Computed values

crystal & space group & functional & mixing enthalpy with respect to C2/m SrCa$_5$O$_6$ and C2/m SrMg$_5$O$_6$ [meV per atom] \\
\hline
Mg$_4$CaSrO$_6$ & C2 & HSE06 & 43.22 \\
MgCa$_4$SrO$_6$ & C2/m & HSE06 & 39.07 \\